Calculated properties

compound	space group	system	functional	remark	result
wurtzite AlN with Be on 4.17% of the cation sites and Ti on 4.17% of the cation sites	-	stress-free, one quasi-random Al44Be2Ti2N48 cell	LDA	the same calculation in r2SCAN+rVV10 missed its lab check	electromechanical coupling coefficient k_t² 8.5 %
reaction Al(acac)(CH3)* → Al(acac)* + CH3* on Al-terminated Ni2Al3(10-11)	-	acac: acetylacetonate	optB88-vdW//rev-vdW-DF2	the same calculation in rev-vdW-DF2 missed its lab check; only an estimate, as no saddle converged	activation energy from the adsorbed reactant 0.97 eV
pair of neutral Ti and Re atoms in vacuum	-	lowest electronic state found, head-on collision, by centre-of-mass energy	scalar-relativistic CCSD(T)	not checked against measurements; lacks spin-orbit coupling, which matters here	distance of closest approach at 10 eV 1.413 Å; distance of closest approach at 30 eV 1.258 Å; distance of closest approach at 100 eV 1.044 Å
the reaction Ni(CH2CHCH2)(Cp)* → Ni(Cp)* + CH2CHCH2* on Al/Ni-terminated NiAl(110) precovered with 4.3 C2H5 per nm²	-	0.94 nm² cell	harmonic transition-state theory on RPBE//rev-vdW-DF2	the layer rearranges into a higher form than its reference, and a lower one may exist; DFT didn't follow the whole path; may be too fast, as any rise to the separated fragments isn't counted; the reactant is unbound in this method, so this means little	log₁₀ of the forward rate constant k$_f$ (s⁻¹) at 200 °C -18.8; log₁₀ of the forward rate constant k$_f$ (s⁻¹) at 300 °C -13.4; log₁₀ of the forward rate constant k$_f$ (s⁻¹) at 400 °C -9.6
N on Si's site near the interface of pseudomorphic Si0.75Ge0.25 on Si(001)	-	0.3 Å into the Si0.75Ge0.25 from interface 1, at a site bonded to 1 Ge + 3 Si	HSE06	one site in one model; this method missed its lab check	Fermi energy relative to the Si VBM at which charge states 0 and -1 are equally stable 0.84 eV; trap level depth E$_c$ − E$_t$ for the 0/-1 transition, relative to E$_c$ of silicon 0.29 eV
m-HfO$_2$($\bar{1}$11) surface, modified from bare by replacing O with 2 Br (0.8 nm⁻²)	-	recoil ejection of HfBr from the surface, kick along the outward normal to the group HfBr as a whole with ligands that it shared with its neighbours, which has 6 Hf-O and 1 Br-Hf bonds to the surface and whose Hf lies 2.67 Å below the highest atom, 1.31 nm² cell at 0 K, one trajectory after a recoil of 20.61 eV, the departing fragment being the kicked atoms with any ligands that hung on them, less any that have broken away	r2SCAN molecular dynamics	-	local magnetic moment of the ejected fragment (atomic spheres) at 14.54 fs 0.00 Bohr magnetons; local magnetic moment of the ejected fragment (atomic spheres) at 29.54 fs 0.00 Bohr magnetons; local magnetic moment of the ejected fragment (atomic spheres) at 43.29 fs 0.00 Bohr magnetons; local magnetic moment of the ejected fragment (atomic spheres) at 60.76 fs 0.00 Bohr magnetons; local magnetic moment of the ejected fragment (atomic spheres) at 78.48 fs 0.00 Bohr magnetons; local magnetic moment of the ejected fragment (atomic spheres) at 99.48 fs 0.00 Bohr magnetons
amorphous In-Zn mixed oxide with a molar In-to-Zn ratio of 2:1	-	In atom (bonded to 6 O at 2.12 to 2.37 Å), defect-free, quenched sample 4	r2SCAN with semicore states	such values missed their lab check, which had only other elements; a learned potential made the glass	C_Q(¹¹⁵In) 260 MHz
reaction Ru(EtCp)2* + O* → Ru(EtCp)* + cyclo[C(CH2CH3)(O)CHCHCHCH]* on Ru(0001) precovered with 7.5 O per nm²	-	1.59 nm² cell	harmonic transition-state theory on r2SCAN+rVV10//rev-vdW-DF2	the same calculation in rev-vdW-DF2 missed its lab check on clean surfaces' barriers; the path may rise further; only an estimate, as no saddle converged; may be too fast, as any rise to the separated fragments isn't counted	log10 of the forward rate coefficient in s⁻¹ per surface site at 200 °C, for unit coverages of the reactants -1.7; log10 of the forward rate coefficient in s⁻¹ per surface site at 300 °C, for unit coverages of the reactants 0.8; log10 of the forward rate coefficient in s⁻¹ per surface site at 400 °C, for unit coverages of the reactants 2.6
unsupported (110) slab of rutile TiO$_2$ (space group P42/mnm) containing 6 cation layers	-	2×1 cell, bare, doped with 1 Al for Ti and 1 F for O per 38 Å² cell, dopants in the middle layers	PBEsol on r2SCAN+rVV10 geometries	not checked against measurements	solution energy (taking up corundum and HF and giving off rutile TiO2 and H2O) -0.289 eV per Al; absolute change on doping in the vacuum-level difference between the two faces 0.20 eV
bare W(110)	-	surface W atom (bonded to H and 10 W, and to 2 C of the adsorbate; 0.1 Å above the adsorbate-free surface's top heavy atom) beside reacted SiH2(NEt2)2 (split into C8H21N2Si (on W) and H (on W)), coverage 0.67 per nm²	PBEsol ΔSCF on r2SCAN+rVV10 geometries	its lab check passed, but had no case like this; other products may be lower	W 4f7/2 BE (vs. E$_F$, one-point calibration to experiment) 31.44 eV; W 4f7/2 BE shift from the substrate signal 0.05 eV
potassium- and Nb-codoped perovskite BaTiO$_3$ (2 K for Ba, 2 Nb for Ti, 8 f.u.)	-	one quasi-random cell, stress-free, space group Cm, pseudocubic axes a ≤ b ≤ c	PBEsol	not checked against measurements; includes local shifts around the defects	mean polar off-centring of titanium along the a axis 0.074 Å; site-averaged Ti polar displacement δ$_b$ 0.074 Å; mean Ti polar displacement ⟨u$_c$⟩ 0.150 Å
α-Al$_2$O$_3$	R$\bar{3}$c	$\mathrm{La_{Al}}$-$\mathrm{Cl_{O}}$ pair, charge 0, spin 1/2, about C1 symmetry, nucleus: O with 3 Al at 1.82 to 1.86 Å and 1 La at 2.17 Å, 2.17 Å from the atom with the most spin	PBEsol on HSE06 geometries	this charge is never the stable one	isotropic ¹⁷O hyperfine constant A$_{iso}$ -64.8 MHz; ¹⁷O dipolar hyperfine coupling T (A∥ = a$_{iso}$ + 2T) -3.26 MHz; oxygen-17 quadrupole coupling constant (QCC) 3.53 MHz; Voronoi spin population of the atom 0.044 electrons
freestanding ($\bar{1}$11)-oriented monoclinic HfO$_2$ (P21/c) thin film with a thickness of 6 cation layers	-	bare, doped with 2 Y for Hf and 1 O vacancy per 44 Å² cell, dopants in the outermost cation layer	one-shot HSE06 on r2SCAN+rVV10 orbitals and geometries	not checked against measurements	ΔE$_{sol}$ (host + bixbyite Y$_2$O$_3$ → doped host + monoclinic HfO$_2$) -0.366 eV per Y
PtS$_2$ with a parallel MgCl$_2$ layer on top in AbC CaB stacking	-	sites lettered from the bottom, anions in capitals, strained to a common lattice	HSE06-D3(BJ) on r2SCAN+rVV10 geometries	not checked against measurements	electrostatic potential of the top vacuum region relative to the bottom one 50.7 mV
W in fcc Cu (at the Σ7 (321)[$\bar{1}$11] STGB)	-	1.05 solute atoms per nm²	RPBE	the same calculation in r2SCAN missed its lab check	minimum segregation energy over all sites, relative to the most stable bulk Cu site (negative if bound) -0.34 eV
SiO2 on GaN(1-100)	-	Si atom (bonded to 4 O at 1.57 to 1.82 Å; 2.7 Å from the defect's centre; 5.3 Å into the amorphous SiO2 from the interface) at an O vacancy (charge +2; 4.3 Å into the amorphous SiO2 from the interface) in a stack	PBEsol ΔSCF on HSE06 geometries	atoms' shifts narrowly missed their lab check; one small model of the interface; the frozen core made Si's shifts 12% too large in test molecules	Si 2p chemical shift due to final-state effects, relative to the same atom in the defect-free system -0.07 eV
gaseous Cu(acac)(NH3)	-	name: (acetylacetonato)(ammine)copper	G0W0@ωB97X-D3(BJ)//ωB97X-D3(BJ)	not checked against measurements	binding energy of occupied level 1, counted from the highest, with levels of like energy grouped 7.0 eV; binding energy of occupied level 2, counted from the highest, with levels of like energy grouped 7.7 eV; binding energy of occupied level 3, counted from the highest, with levels of like energy grouped 8.4 eV; binding energy of occupied level 4, counted from the highest, with levels of like energy grouped 8.6 eV; binding energy of occupied level 5, counted from the highest, with levels of like energy grouped 9.6 eV; binding energy of occupied level 6, counted from the highest, with levels of like energy grouped 10.2 eV
the reaction Al(N(CH3)2)(Cp)* → Al(Cp)* + N(CH3)2* on Al/Ru-terminated RuAl(110)	-	-	rev-vdW-DF2	the saddle has no imaginary mode on a rigid slab; a much lower path may exist	breaking Al-N bond distance at the TS 2.37 Å; total net Bader charge of the adsorbed species in the TS geometry 0.06 e; ZPVE correction to the forward barrier height -0.08 eV
Pca2₁ Hf$_{0.25}$Zr$_{0.75}$O$_2$ with 3.12% Mg on cation sites, compensated by vacancies on 1.56% of O sites	-	stress-free, one quasi-random Zr24Hf7MgO63 cell, uniform polarization reversal with the polar and spacer layers swapping roles	r2SCAN+rVV10	-	anion switching displacement relative to the cations (mean) 0.548 Å; effective charge of an anion over its travel -1.96 e
thermal ALD of CuAl on Al/Cu-terminated η2-CuAl(001) (axes b < c < a) from Cu(P(CH3)3)Cp, then AlCl3, then H2	-	doses: 10 Pa for 2 s then 100 Pa for 10 s then 100 Pa for 10 s, with 5 s purges	a mean-field microkinetic model on optB88-vdW//rev-vdW-DF2 (worse than guessing on published processes)	this model missed its lab check; the precursor already loosens a ligand as it lands; the model has no sink for the precursor's carbon, so any that stays limits growth; saturation is unsure, as dense layers rebuild the surface; self-limited growth, off the film's composition	net Al GPC at 100 °C 0.00 atoms/nm²; net Cu GPC at 100 °C 0.90 atoms/nm²
gaseous SbMe2(NHtBu)	-	name: (tert-butylamido)dimethylantimony	binary-encounter-Bethe (BEB) theory on Hartree-Fock orbitals with an ωB97M-V threshold	not checked against measurements	total electron-impact ionization cross section at 70 eV 23.5 Å²; total electron-impact ionization cross section at 100 eV 22.6 Å²; total electron-impact ionization cross section at 200 eV 17.6 Å²; total electron-impact ionization cross section at 500 eV 10.2 Å²; total electron-impact ionization cross section at 1000 eV 6.13 Å²
an O vacancy near the interface of orthorhombic Hf0.5Zr0.5O2(100) on amorphous Al2O3	-	3.4 Å into the amorphous Al2O3 from interface 1, at a site bonded to 3 Al	HISS	one site in one model; a metastable level in HSE06; the same calculation in HSE06 missed its lab check	position of the +1/0 level above the valence-band top of orthorhombic Hf$_{0.5}$Zr$_{0.5}$O$_2$ 4.68 eV
InGaZnO4	P2/m	Hf on In's site next to Zn on Ga's site, Ga and Zn ordered in rows, charge +1, spin 1/2, on the In site with 6 O at a mean 2.19 Å, about Cs symmetry, nucleus: Zn with 4 O at 1.96 to 1.99 Å, part of the defect, 2.64 Å from the atom with the most spin	HSE06	-	eQV_zz/h (⁶⁷Zn) 3.49 MHz; EFG asymmetry (V$_{xx}$ − V$_{yy}$)/V$_{zz}$ 0.30; Voronoi spin population of the atom 0.003 electrons; N$_s$↑ − N$_s$↓ in the atom's PAW sphere -0.003 electrons; p contribution to the site's PAW-sphere spin magnetisation -0.004 electrons; atomic d spin population ρ$_d$ (PAW sphere) 0.010 electrons
wurtzite GaN	-	$\mathrm{Fe_{Ga}}$-$\mathrm{As_{N}}$ pair, charge +2, spin 5/2, about Cs symmetry, nucleus: Ga with 4 N at 1.93 to 1.96 Å, 3.29 Å from the atom with the most spin, mean of 2 alike	PBEsol on HSE06 geometries	a state with opposed spins is lower; not HSE06's ground state; not a gapped ground state in this method	C$_Q$(⁶⁹Ga) -7.57 MHz; Voronoi spin population of the atom 0.013 electrons